Computed values

Compound; Case; Theory; ∠O–N–In [degrees]
bixbyite indium(III) oxide; N_O, charge +3, C1 symmetry, atom: the defect's N, with 1 O and 1 In as neighbours; r2SCAN; 76